{"compound": "FeI₃", "space_group": "P3̄1m", "method": "DFT-HSE06", "max. atomic spin moment m_s [Bohr magnetons]": 3.986}
{"compound": "CrPt₂Cd", "space_group": "P4/mmm", "system": "-2.4% uniaxial deformation along [110]", "method": "MACE-MPA-0 (machine-learned potential)", "energy difference ΔE with respect to the unstrained lattice [meV per atom]": 3.332, "uniaxial stress (tension positive) [GPa]": -2.741}
{"compound": "TiCuAl", "space_group": "Imma", "method": "EAM (force field)", "frequency of the lowest Γ-point optical mode (negative values denote imaginary frequencies) [1/cm]": -35.46}
{"compound": "Ga₅Al₂P₄Sb₃", "space_group": "R3m", "method": "MACE-MPA-0 (machine-learned potential)", "enthalpy of formation [eV per atom]": -0.25}
{"compound": "CO₂ phase I", "system": "pressurized to 1 GPa", "method": "MS2", "calculated smallest direct gap [eV]": 7.388}
{"compound": "PdNi₂Cu₂In", "space_group": "P3m1", "method": "DFT (LDA)", "electronic DOS in a window of about ±0.2 eV centered on the Fermi energy [states/eV per atom]": 0.564}
{"compound": "Ag₂AuSb₄", "space_group": "C2/m", "system": "fixed Ag₂AuIn₄ cell", "method": "DFT-PBEsol", "bulk modulus B [GPa]": 106}
{"compound": "C₄H₈N₂S₂", "space_group": "C2/c", "system": "pressurized to 2 GPa", "method": "HSE06+BSE", "binding energy of the lowest zero-momentum exciton [eV]": 1.482, "spectral position of the lowest-energy bright exciton [eV]": 4.097, "n at 589 nm including e–h interaction": 2.015}